First-principles data

Compound, System, Method, Remark, Equilibrium defect charge state for EF at the orthorhombic HfO₂ VBM [e], Stable charge state with the Fermi level at the CBM of orthorhombic HfO₂ [e]
H-decorated V_O near the interface between the (100) face of orthorhombic HfO₂ and amorphous SiO₂, 0.7 Å into the orthorhombic HfO2 from interface 1, hybrid DFT (HSE06), one site in one model; shallow levels aren't counted; the passivant doesn't stay bonded at the defect; the defect moves or rebonds away from this site; its depth differs with its charge, 3, -1